Calculated properties

DFT-PBE predicts that the (100) surface of Nb2CTe (Imm2) (4.8 Å film) has a mean distance to the nearest neighbour of 2.246 Å, a distance between the film's outermost nuclei of 4.453 Å and a shortest distance between two atoms of 1.609 Å.
DFT-PBE gives a thin film exposing the (101̄0) face of Ta₂C (≈8 Å thick, Ta → Nb substitution at the outermost Ta sites) a mean distance to the nearest neighbour of 2.152 Å, a height between the outermost atoms of 6.752 Å and a distance from a replaced site to the nearest atom of the rest of the film of 2.105 Å.
PBE+D3(BJ) predicts that an atomically thin sheet of CdI2-type SnSe₂ (thickness of 4 layers) has a mean distance to the nearest neighbour of 2.731 Å, a height between the outermost atoms of 21.27 Å and a mean spacing of the layers of 6.024 Å.
DFT-PBEsol gives the AlN (110) surface (#216) (thickness t = 10.8 Å) a mean distance to the nearest neighbour of 1.856 Å, a distance between the film's outermost nuclei of 9.274 Å and a shortest distance between two atoms of 1.788 Å.
DFT-PBEsol predicts that the VNbO₄ (100) surface (#113) (thickness t = 9.4 Å) has a mean distance to the nearest neighbour of 1.897 Å, a distance between the film's outermost nuclei of 9.093 Å and a shortest distance between two atoms of 1.829 Å.
DFT-PBEsol predicts that the CuCrSe₂ (112̄0) surface (#160) (thickness t = 3.7 Å) has a mean distance to the nearest neighbour of 2.354 Å, a distance between the film's outermost nuclei of 2.412 Å and a shortest distance between two atoms of 2.344 Å.
DFT-PBEsol gives the (100) surface of Ga3Al2Sb5 (Imm2) (8.7 Å film) a mean distance to the nearest neighbour of 2.647 Å, a distance between the film's outermost nuclei of 7.166 Å and a shortest distance between two atoms of 2.628 Å.
PBE+D3(BJ) gives an atomically thin sheet of SnPtS₂Se₂ (#6) (thickness of 2 layers) a mean distance to the nearest neighbour of 2.478 Å, a height between the outermost atoms of 8.324 Å and a mean spacing of the layers of 5.398 Å.
DFT-PBE gives the Mg₅In (101̄0) surface (#189) (thickness t = 4.8 Å) a mean distance to the nearest neighbour of 3.118 Å, a distance between the film's outermost nuclei of 3.179 Å and a shortest distance between two atoms of 3.105 Å.
DFT-PBEsol predicts that the RuNbO₄ (010) surface (#65) (thickness t = 9.9 Å) has a mean distance to the nearest neighbour of 1.956 Å, a distance between the film's outermost nuclei of 9.028 Å and a shortest distance between two atoms of 1.913 Å.
DFT-PBEsol predicts that the L12 Fe₃Ni (111) surface (thickness t = 4.0 Å) has a mean distance to the nearest neighbour of 2.455 Å, a distance between the film's outermost nuclei of 2.109 Å and a shortest distance between two atoms of 2.454 Å.
DFT-PBE gives the (110) surface of GeSiO4 (C2221) (10.2 Å film) a mean distance to the nearest neighbour of 1.678 Å, a distance between the film's outermost nuclei of 6.933 Å and a shortest distance between two atoms of 1.641 Å.
DFT (LDA) predicts that the (010) surface of TaGeSi (Fdd2) (10.9 Å film) has a mean distance to the nearest neighbour of 2.556 Å, a distance between the film's outermost nuclei of 9.172 Å and a shortest distance between two atoms of 2.488 Å.
DFT-PBEsol predicts that the CoCuSn₂ (101̄0) surface (#164) (thickness t = 6.9 Å) has a mean distance to the nearest neighbour of 2.495 Å, a distance between the film's outermost nuclei of 5.338 Å and a shortest distance between two atoms of 2.486 Å.
DFT-PBEsol gives the LiFeO₂ (001) surface (#141) (thickness t = 6.1 Å) a mean distance to the nearest neighbour of 1.994 Å, a distance between the film's outermost nuclei of 4.356 Å and a shortest distance between two atoms of 1.991 Å.
DFT-PBE predicts that the (100) face of TiO₂(B) (#12) (thickness t = 5.9 Å) has a mean distance to the nearest neighbour of 1.854 Å, a distance between the film's outermost nuclei of 4.109 Å and a shortest distance between two atoms of 1.804 Å.
DFT-PBE predicts that the MnP-type NiSi (001) surface (#62) (thickness t = 5.6 Å) has a mean distance to the nearest neighbour of 2.257 Å, a distance between the film's outermost nuclei of 4.223 Å and a shortest distance between two atoms of 2.242 Å.
DFT-PBEsol gives the Ta₂AsP (010) surface (#44) (thickness t = 5.1 Å) a mean distance to the nearest neighbour of 2.506 Å, a distance between the film's outermost nuclei of 3.381 Å and a shortest distance between two atoms of 2.446 Å.
DFT-PBEsol predicts that the MgHgZnTe₃ (112̄0) surface (#156) (thickness t = 11.2 Å) has a mean distance to the nearest neighbour of 2.681 Å, a distance between the film's outermost nuclei of 9.648 Å and a shortest distance between two atoms of 2.574 Å.
DFT-PBEsol gives the ε-TaN (101̄0) surface (#189) (thickness t = 12.0 Å) a mean distance to the nearest neighbour of 2.073 Å, a distance between the film's outermost nuclei of 10.12 Å and a shortest distance between two atoms of 2.035 Å.
DFT-PBEsol predicts that the (110) surface of Zr4TaC5 (I4/mmm) (4.6 Å film) has a mean distance to the nearest neighbour of 2.195 Å, a distance between the film's outermost nuclei of 2.262 Å and a shortest distance between two atoms of 2.083 Å.
DFT-PBEsol predicts that the (10-10) surface of MnZnSe2 (P-3m1) (13.0 Å film) has a mean distance to the nearest neighbour of 2.609 Å, a distance between the film's outermost nuclei of 12.02 Å and a shortest distance between two atoms of 2.577 Å.
DFT-PBEsol gives the (11-20) surface of LiRh (P-6m2) (7.9 Å film) a mean distance to the nearest neighbour of 2.559 Å, a distance between the film's outermost nuclei of 7.179 Å and a shortest distance between two atoms of 2.484 Å.
DFT-PBE predicts that the delta-HfN (001) surface (thickness t = 11.3 Å) has a mean distance to the nearest neighbour of 2.231 Å, a distance between the film's outermost nuclei of 9.255 Å and a shortest distance between two atoms of 2.165 Å.